Simulation summary

N on Ge's site near the interface of pseudomorphic Si0.5Ge0.5 on Si(001), 3.1 Å into the Si0.5Ge0.5 from interface 1 by TASK (remark: one site in one model; shallow levels aren't counted) -> stable charge state q at EF = EV (Si0.5Ge0.5) 0.00 e, charge state with the lowest formation energy for EF at the CBM of Si0.5Ge0.5 -1 e